Simulation summary

InYSr2Te4 (space group P2/m, No. 10) by r²SCAN → mean distance from the Y site to its 6 nearest neighbours 3.153 Å
Y4GeSe3 (space group P2/c) by r²SCAN → mean distance from the Y site to its 6 nearest neighbours 2.905 Å